Calculated properties

t-phase ZrO2 (space group P42/nmc), clamped to the polar phase's (001) plane at -1% biaxial strain, in its own lowest orientation by HSE06 on r²SCAN+rVV10 geometries (remark: the same calculation in r2SCAN+rVV10 missed its lab check) -> relative energy with respect to the ferroelectric Pca2_1 film 30.8 meV per formula unit